gaseous GaMe3(OH2), name: aquatrimethylgallium by binary-encounter-Bethe (BEB) theory on G0W0 levels//ωB97X-D3(BJ) (remark: not checked against measurements) => Maxwellian EII rate coefficient at kT_e = 2 eV 4.3e-16 m³/s, Maxwellian EII rate coefficient at kT_e = 3 eV 3.4e-15 m³/s, Maxwellian EII rate coefficient at kT_e = 5 eV 2.2e-14 m³/s, Maxwellian EII rate coefficient at kT_e = 10 eV 1.1e-13 m³/s
bare NiAl(110), ordered monolayer of the thiol C6H6S (R-SH → RS* + ½ H2, R = phenyl), 3.46 molecules per nm², 2 per cell by r²SCAN+rVV10 on rev-vdW-DF2 geometries (remark: not checked against measurements) => ΔE_rxn per molecule (vs uncoated surface + gas, negative if favourable) -1.54 eV, WF of the uncoated surface 4.88 eV
H-passivated Si0.5Ge0.5(100)-2×1 surface with one H atom per dimer atom, band of the symmetric N-C stretch of CH3 bonded to N (3 modes per cell) at the reacting site after the step Si-H* + Hf(NMe2)4 → Si-Hf(NMe2)3* + HNMe2, in-plane cell area of 1.2 nm² by r²SCAN+rVV10 (remark: not checked against measurements; one random arrangement of the alloy; the product may have lower forms) => out-of-plane IR intensity per cell 13 km/mol
Mo atom inserted into amorphous Sc2O3, charge state +2, averaged over the lowest-energy site in each cell by DFT-r2SCAN (remark: a learned potential made the glass; charge or spin leaves the guest in some cells) => q_Bader(Mo) 1.75 e, net spin moment 3 μB